At the HSE level, ordered ZrMo0.5W1.5O8 in P1, No. 1 (remark: doubtful: it includes the strain energy of another functional's geometry) shows an E_mix (ref. ZrMo2O8 and ZrW2O8, both C2/c) of 0.579 meV atom⁻¹.